First-principles data

Nb$_{15}$MoO$_{40}$F (space group C2)
functional: DD-r²SCANH with spin-orbit coupling
excess of the smallest direct bandgap over the fundamental bandgap at the DD-r2SCANH level: 0.15 eV

wurtzite-derived Mg$_2$PN$_3$
functional: AMSET (on r²SCAN's bands)
photodiode electron mobility μ$_n$: 144.4 cm²/Vs
μ$_p$ in the photodiode: 20.7 cm²/Vs